tetragonal Al4Ag4Cu in I4/mmm / EAM (force field) / average volume per atom: 16.2 Å3/atom
hexagonal Zn2CoLa6 in P-62m, Cd-for-Zn substitution (CdZn), 1 of 6 replaced / PET-MAD-S 1.6 (machine-learned potential) / energy of substitution: -0.14 eV